Calculated properties

Formula; System; Method; Remark; Bond length Si-H (q = 0) [Å]; Si-H stretch harmonic vibrational frequency in the 0 charge state [1/cm]; Anharmonically corrected Si-H stretching frequency, q = 0 [1/cm]; Harmonic Si-D bond-stretching wavenumber, charge state q = 0 [1/cm]; Anharmonic Si–D stretching-mode wavenumber (q = 0) [1/cm]
near-interface V_Si-2H complex at SiO₂ on Si₀.₇₅Ge₀.₂₅(001) coherently strained to Si; distance from interface 1 into the Si₀.₇₅Ge₀.₂₅: 0.9 Å; r2SCAN; "one site in one model; this method missed its lab check"; 1.471; 2283; 2221; 1642; 1610
an O vacancy with added 2 H near the interface of amorphous SiO2 on monolayer MoS2; 1.8 Å into the amorphous SiO2 from interface 1; r²SCAN+rVV10; "one site in one model; this method missed its lab check"; 1.469; 2290; 2224; 1648; 1613
regular Si-Si bond with added 2 H near the interface of SiO2 on relaxed Si0.5Ge0.5(001); distance from interface 2 into the Si₀.₅Ge₀.₅: 0.7 Å; r2SCAN; "one site in one model; this method missed its lab check"; 1.493; 2134; 2051; 1535; 1493